Calculations on Nb on Hf's site in monoclinic HfO2 (space group P21/c) (in the growth that favours it most) with r2SCAN with HSE06 band edges yield a midgap formation energy of -0.53 eV.

With r2SCAN with HSE06 band edges, we obtain for a Ba-on-Ni antisite in hexagonal perovskite barium nickelate (in the growth that favours it most) (remark: further charges may be stable) a midgap formation energy of 6.24 eV.

Calculations on Bi on Sb's site in kyawthuite (BiSbO4) (space group C2/c) (in the growth that favours it most) with r2SCAN with HSE06 band edges (remark: further charges may be stable) yield a midgap formation energy of 1.21 eV.

Calculations on a N-on-B antisite in Sr2BN2F (space group Pnma, #62) (in the growth that favours it most) with r2SCAN with HSE06 band edges (remark: further charges may be stable) yield a midgap formation energy of 1.50 eV.